Calculated properties

compound  system  functional  remark  isotropic C-13 hyperfine coupling of the atom with the most spin at charge state -1 [MHz]
interstitial C near the interface of SiO2 on 4H-SiC(1-100)  3.9 Å into the 4H-SiC from interface 1, bonded to 1 C + 2 Si at charge +2, bonded to 1 C + 3 Si at charge -2  HSE06  one site in one model; this method missed its lab check  70.7